Relaxed structures from a DFT study of Al on Zr's site next to interstitial F in ZrO2 (P21/c)

They can include metastable forms, forms that only their symmetry keeps from distorting, and reference structures, such as a clean host or a free molecule. Many lattices were held, and may come from another functional. Learned potentials proposed many of the starting structures, and made any amorphous part.

A supercell with the defect (1 Al, 1 F, 96 O and 47 Zr atoms, charge -1, net moment 1 μB), relaxed in HSE06:
145
Lattice="-4.2917 -10.4497 -5.2508 4.2917 -10.4497 5.2508 -11.1685 5.2249 5.2802" pbc="T T T"
Zr -3.377 -10.244 -3.723
O -4.938 -9.115 -2.748
O -4.491 -6.576 -2.466
O -4.505 -11.794 -2.44
O -2.619 -14.778 -1.823
O -7.745 -9.504 -1.831
O -2.606 -9.549 -1.824
O -2.592 -4.31 -1.848
Zr -6.062 -10.671 -1.475
Zr -6.031 -5.425 -1.5
Zr -3.812 -13.292 -1.068
Zr -3.798 -8.066 -1.077
Zr -8.951 -8.044 -1.08
O -2.08 -17.451 -0.821
O -2.103 -12.162 -0.766
O -12.466 -6.909 -0.757
O -2.094 -6.94 -0.758
O -7.268 -12.143 -0.732
O -7.26 -6.896 -0.746
O -0.241 -19.772 -0.183
O -5.37 -14.419 -0.099
O -0.248 -14.446 -0.129
O -10.531 -9.159 -0.115
O -5.366 -9.166 -0.095
O -0.187 -9.219 -0.127
O -10.534 -3.952 -0.106
O -0.241 -3.958 -0.118
O -5.34 -3.929 -0.132
O -10.103 -6.487 0.138
O -4.935 -11.723 0.167
O -4.924 -6.487 0.169
O -3.037 -13.98 0.806
O -3.014 -8.757 0.802
O -8.193 -8.724 0.804
O -13.382 -3.524 0.806
O -8.191 -3.52 0.794
O -3.022 -3.526 0.784
Zr -1.338 -18.097 1.113
Zr -6.502 -12.852 1.136
Zr -1.348 -12.833 1.138
Zr -11.665 -7.609 1.109
Zr -1.298 -7.648 1.128
Zr -11.665 -2.394 1.121
Zr -6.479 -2.393 1.12
Zr -6.504 -7.574 1.157
Zr -1.344 -2.382 1.172
Zr -4.238 -15.472 1.537
Zr 0.91 -15.476 1.521
Zr 1.078 -10.304 1.495
Zr -9.396 -10.226 1.532
Zr -9.408 -4.989 1.545
Zr 0.911 -4.994 1.525
Zr -4.245 0.205 1.547
Zr -4.257 -10.212 1.554
Zr -4.229 -4.995 1.551
O -2.527 -16.614 1.843
O -7.695 -11.359 1.861
O -2.58 -11.362 1.854
O -2.518 -6.156 1.864
O -12.838 -6.13 1.884
O -7.709 -6.099 1.883
O -7.694 -0.898 1.859
O -2.57 -0.934 1.945
O -5.802 -14.344 2.524
O -0.628 -14.341 2.489
O -0.517 -9.161 2.484
O -10.987 -9.093 2.516
O -5.825 -9.095 2.538
O -10.978 -3.871 2.52
O -5.797 -3.878 2.516
O -0.641 -3.907 2.532
O -5.793 1.346 2.501
O -5.356 -17.013 2.762
O -5.374 -11.789 2.792
O -0.302 -11.796 2.786
O -10.51 -11.722 2.794
O -10.507 -6.564 2.781
O -0.179 -6.619 2.767
O -5.379 -6.544 2.816
O -10.519 -1.316 2.789
O -5.36 -1.334 2.773
O 1.9 -9.745 3.335
O -8.623 -14.777 3.44
O -3.456 -14.767 3.416
O -8.65 -9.573 3.393
O -3.464 -9.509 3.409
O -8.644 -4.271 3.416
O -3.435 -4.307 3.413
O -8.644 0.939 3.44
Zr -6.935 -15.903 3.739
Zr -1.786 -10.675 3.743
Zr -1.738 -5.482 3.743
Zr -6.942 -0.201 3.737
Zr -12.092 -10.687 3.759
Zr -6.945 -10.677 3.763
Zr -12.067 -5.453 3.772
Zr -6.996 -5.416 3.843
Zr -12.084 -0.226 3.773
Zr 0.574 -13.219 4.141
Zr 0.58 -8.186 4.093
Zr -9.894 -8.129 4.141
Zr -9.866 -13.314 4.15
Zr -4.674 -13.288 4.171
Zr -4.701 -8.04 4.189
Zr -9.837 -2.802 4.186
Zr -4.658 -2.844 4.161
Zr -9.912 2.455 4.187
O -8.045 -7.166 4.333
O -8.143 -12.168 4.486
O -2.982 -12.146 4.493
O -2.974 -6.92 4.496
O -8.121 -1.695 4.469
O 2.207 -12.04 4.637
O -1.046 -9.184 5.103
O -6.197 -3.925 5.126
O -6.25 -9.181 5.179
O -10.958 -11.776 5.424
O -5.806 -11.721 5.412
O -0.635 -11.718 5.408
O -10.926 -6.553 5.415
O -0.609 -6.517 5.384
O -10.949 -1.263 5.415
O -5.785 -1.251 5.391
O -5.744 -6.555 5.481
O -10.92 3.902 5.499
O -8.175 -5.637 5.72
O -9.02 -8.888 5.948
O -3.873 -8.773 6.037
O 1.298 -8.822 5.985
O -3.891 -3.549 6.054
O -9.127 -3.369 6.136
O -9.083 1.724 6.054
Zr -7.417 -7.609 6.369
Zr -2.195 -7.608 6.355
Zr -7.342 -2.351 6.382
Zr -5.107 -10.204 6.812
Zr -5.163 -4.984 6.824
O -8.566 -11.385 7.149
O -3.442 -6.173 7.144
O -8.536 -0.848 7.106
F -9.13 -6.953 7.482
O -6.565 -3.726 7.705
O -6.655 -9.032 7.785
O -6.604 -6.392 8.135
Al -7.825 -5.506 9.32
